We ran RPBE//r²SCAN+rVV10 on the reaction Si2H6(g) + H* → Si2H5* + H2(g) (exchange with a surface group; the molecule's Si atom gives one of its own H atoms to the leaving group, and takes the surface's) at a surface Si atom at a step's edge on H-passivated Si(001)-(2×1) with nonrebonded SB step edges (4.73 nm² cell) (remark: not checked against measurements) and found that its surface reaction barrier from the adsorbed reactant, E_act is 2.04 eV, its ETS − E(separated reactants) is 2.27 eV, its reverse activation energy from the adsorbed products is 1.89 eV and its Ea,overall incl. desorption (largest energy increase from any state to a later one) is 2.27 eV.
When the ligand transfer F* + SiCl4 → Cl* + SiFCl3, which hands Cl to a top Al atom (originally bonded to 2 O and 2 F) on amorphous Al2O3 with 7.2 F/nm² (1.11 nm² cell) is calculated with HSE06-D3(BJ)//r²SCAN+rVV10 (remark: r2SCAN+rVV10 missed its lab check on barriers; one patch of a glass that a learned potential made; the surface is metastable, as it has a lower form), the forward activation barrier starting from the adsorbed reactant is 0.73 eV, the ETS − E_separated reactants is 0.06 eV, the reverse activation energy from the adsorbed products is 0.80 eV and the Ea,overall (largest rise from any state to a later one, incl. desorption) is 0.73 eV.